First-principles data

Task: estimate the rev-vdW-DF2//r2SCAN+rVV10 result for the reaction Hf(PMe3)2* + 4 F* → Hf vacancy + HfF4(PMe3)2(g) at a top Hf atom (originally bonded to 6 F) on a-HfOF₂ (1.39 nm² supercell) (remark: not checked against measurements; a state may be metastable; one site of one small amorphous model).
Answer: desorption energy (E_des) of the etch product 2.72 eV

Task: estimate the ωB97M-V//r2SCAN+rVV10 result for the reaction Zr(tfac)* + 3 F* → Zr vacancy + ZrF3(tfac)(g) (tfac = trifluoroacetylacetonate) at a top Zr atom (originally bonded to 6 F; already out on the surface, 6.4 Å from its lattice site) on fluorinated monoclinic ZrO₂(1̄11) surface at a F coverage of 18.0 nm⁻² (1.33 nm² supercell with the surface rebuilt) (remark: not checked against measurements; the surface has many rebuilt forms, and lower ones may exist; the surface is metastable, as it has a lower form).
Answer: desorption energy (E_des) of the etch product 3.50 eV

Q: What does r2SCAN+rVV10 give for the reaction Ga(OH)2* + F* → Ga vacancy + GaF(OH)2(g) at a top Ga atom (originally bonded to 5 F) on GaF3(01-12) at its fivefold site (2.01 nm² cell) (remark: not checked against measurements)?
A: The desorption energy (E_des) of the etch product is 5.45 eV.

Q: What does HSE06-D3(BJ)//r2SCAN+rVV10 give for the reaction Sc(dmae)* + 2 F* → Sc vacancy + ScF2(dmae)(g) (dmae = 2-dimethylaminoethoxide) at a top Sc atom (originally bonded to 5 F) on ScF₃(100), fivefold site (1.62 nm² supercell) (remark: not checked against measurements; includes a rearrangement of the surface; the vacancy's form may be peculiar to r2SCAN+rVV10)?
A: The desorption energy (E_des) of the etch product is 6.10 eV.

Task: estimate the HSE06-D3(BJ)//r2SCAN+rVV10 result for the reaction Al(NMe3)2* + 3 F* → Al vacancy + AlF3(NMe3)2(g) at a top Al atom (originally bonded to 6 F) on alpha-AlF₃ (011̄2), 6-fold coordinated site (1.92 nm² supercell) (remark: not checked against measurements; a state may be metastable).
Answer: desorption energy (E_des) of the etch product 3.60 eV

Q: What does r2SCAN+rVV10 give for the reaction Mn(NH2)* + Cl* → Mn vacancy + MnCl(NH2)(g) at a top Mn atom (originally bonded to 5 Cl) on MnCl2(10-14) (1.58 nm² cell) (remark: not checked against measurements)?
A: The desorption energy (E_des) of the etch product is 3.16 eV.

Task: estimate the RPBE//r2SCAN+rVV10 result for the reaction Zr(THF)* + 4 F* → ZrF4(THF)(g) at the added Zr atom (originally bonded to 6 F) on β-ZrF₄(100) slab with one ZrF₄ unit added (1.54 nm² supercell) (remark: not checked against measurements).
Answer: desorption energy (E_des) of the etch product -0.12 eV